Simulation summary

According to r2SCAN+rVV10, the 180° domain wall on (10-10) in wurtzite CdS (the zigzag inversion boundary IDB*, at -3% biaxial strain across the polar axis) (remark: this method missed its lab check) has an expansion across the wall of 11 pm. According to HSE06 on r2SCAN geometries, a Zn atom (bonded to 4 O; 3.16 Å from the defect) at an O vacancy (charge 0; the missing O was bonded to 1 Ga and 2 Zn; nearest metals Ga at 1.4 Å, Zn at 1.6 Å, Zn at 2.4 Å, Zn at 3.2 Å and In at 3.5 Å) in low-density amorphous InGaZnO₄ (5.24 g/cm³) (remark: such values missed their lab check; a learned potential made the glass) has a quadrupole coupling C_Q of ⁶⁷Zn of 38.5 MHz. At the PBEsol + Boltzmann transport with electron-phonon scattering level, hexagonal WC (space group P-6m2) (remark: the same calculation in r2SCAN missed its lab check on Hall coefficients for a constant mean free path) shows an ordinary weak-field Hall coefficient at 295 K (negative if electron-like) (field along a) of 10.9 ×10⁻¹⁰ m³/C, an ordinary weak-field Hall coefficient at 295 K (negative if electron-like) (field along c) of 16.9 ×10⁻¹⁰ m³/C, an ordinary weak-field Hall coefficient at 295 K (negative if electron-like) (averaged over directions) of 12.9 ×10⁻¹⁰ m³/C and a phonon-limited Hall mobility at 295 K (from the means over directions) of 120 cm²/(V s). At the r2SCAN+rVV10//rev-vdW-DF2 level, CH₃CH₂CH₂CH₃* on Ir(111) (remark: the same calculation in rev-vdW-DF2 missed its lab check) shows an adsorption energy (negative if bound) of -0.70 eV and a formation energy (against CH4(g) and H2(g)) of 1.51 eV. According to ωB97M-V//ωB97X-D3(BJ), gaseous BCl2(NHMe) (name: dichloro(methylamino)borane) has a vertical ionization energy of 10.14 eV. According to PBEsol on r2SCAN+rVV10 geometries, a (001)-oriented freestanding β-Ga₂O₃ (C2/m) film 6 cation layers thick (indexed with a = 12.2 Å, b = 3.0 Å, c = 5.8 Å, (2×1) slab, each surface with 2 adsorbed HF per 37 Å²) (remark: not checked against measurements) has a surface energy (mean of both faces, relative to the crystal and free HF at 0 K) of -0.5 J/m2, an energy relative to the bulk β (C2/m) phase and free HF at 0 K of -89.1 meV per cation and an energy change from the bare film (per HF taken up, negative if favorable) of -2.182 eV. At the r2SCAN-D4//ωB97X-D3(BJ) level, the gas-phase dissociative ionization e⁻ + ReS3 → ReS2 + S⁺ + 2 e⁻ (remark: not checked against measurements) shows a thermochemical threshold energy at 0 K of 15.52 eV. According to r2SCAN+rVV10, a surface Hf atom (bonded to 6 O, and to 2 F of the adsorbate; 2.0 Å below the adsorbate-free surface's top heavy atom) beside the adsorbed product of the step O-MoF5* + H2O → O-MoF4(OH)* + HF (earlier: MoF6 binds at O-H and loses F as HF) on monoclinic HfO₂(1̄11) hydroxylated to 2.3 bridged and 2.3 terminal OH groups/nm² (areal coverage of 0.76 per square nanometer) (remark: the product may have lower forms) has a shortest bond length Hf-O of 2.01 Å, a longest bond length Hf-O of 2.28 Å, a shortest bond length Hf-F (to the adsorbate) of 2.14 Å and a longest bond length Hf-F (to the adsorbate) of 2.40 Å. At the PBE0-D3(BJ)/SMD//B3LYP-D4 level, the aqueous cleavage of the Sn-O bond of Sn(OH)3-OSi(OH)3 (a cluster model of a silicate of Sn) by OH⁻ (3 further explicit waters, etchant at 1 mol/L, hydrolysis) (remark: this method missed its lab check; the change with temperature is unreliable; rough, as its top isn't a saddle; the metal has fewer neighbors than in many solids, so may react far more easily than its film; the metal may hold too few waters; ωB97M-V's barriers on metals are below measured ones; forms with a further bridge, which can be much lower, were left out) shows a log10 of the Eyring rate per bond in s⁻¹ (80 °C, 1 mol/L of etchant) of 8.3. At the r2SCAN+rVV10 level, the ligand transfer F* + Si(CH3)4 → CH3* + SiF(CH3)3, which hands CH3 to a top Hf atom (originally bonded to 6 F) on (100) surface of HfF₄ (A = 1.52 nm² per surface cell) (remark: not checked against measurements) shows an adsorption energy before reaction (negative if bound) of -0.59 eV, a reaction energy (from the separated reactants to the separated products) of 0.65 eV, a reaction energy (from the separated reactants to the adsorbed products, before desorption) of -0.37 eV and a desorption energy of the gaseous product of 1.02 eV. At the r2SCAN meta-GGA level, interstitial O near the interface of amorphous SiO2 on amorphous InGaZnO4 (6.2 Å into the amorphous InGaZnO4 from interface 2, bonded to 1 In + 1 O + 1 Zn at charge +2, bonded to 2 Ga + 1 In + 1 Zn at charge -2) (remark: one site in one model; the glass itself may hold the carrier; includes a wider rearrangement of the stack; the defect moves or rebonds away from this site; not converged with the cell's size; its depth differs with its charge; the same calculation in HSE06 missed its lab check) shows a transition level above valence band of amorphous InGaZnO4 (0/-2) of 0.99 eV. According to RPBE, vacant O site near the junction of Si₄O₅N₂ with the (001) surface of Si (0.3 Å into the amorphous Si4O5N2 from interface 1, total charge 0, reaction: Si-Si + H2O → Si-OH + H-Si) (remark: one path at one site in one model; an end point may not be fully relaxed; more than one step, with one saddle converged; the path dips below its end; not checked against measurements) has a reverse barrier of 0.81 eV. At the ωB97X-D3(BJ) level, gaseous Al(OEt)2⁺ (singlet, rearranged, cation of: diethoxoaluminium) shows a Hirshfeld charge on the Al atom of 0.90 e. At the PBE0-D3(BJ)//ωB97X-D3(BJ) level, the gas-phase ligand-exchange reaction MoF₆ + BH₃ → MoHF₅ + BH₂F (remark: not checked against measurements) shows an activation enthalpy at 298 K (from separated reactants, singlet path) of 20.3 kJ/mol. According to r2SCAN+rVV10, polar orthorhombic (Pca21) ZrO2 with Gd on 3.12% of the cation sites, Ga on 3.12% of the cation sites and compensating vacancies on 1.56% of the O sites (stress-free, one quasi-random Zr30GdGaO63 cell, uniform polarization reversal through the tetragonal structure) (remark: 4f levels left out) has a volume per cation site (at the transition state) of 34.02 Å³ and a calculated band gap (at the transition state) of 4.2 eV. At the r2SCAN meta-GGA level, the Hᵢ-Si_Ge complex in diamond-cubic Ge (space group Fd3̄m) (at the measured lattice, charge +1, C3v symmetry, atom: the defect's Si, with 1 H and 3 Ge as neighbours) shows a single-atom (Einstein) wavenumber (stiffest axis, with all other atoms held) of 364 cm-1, a single-atom (Einstein) wavenumber (middle axis, with all other atoms held) of 364 cm-1 and a single-atom (Einstein) wavenumber (softest axis, with all other atoms held) of 360 cm-1.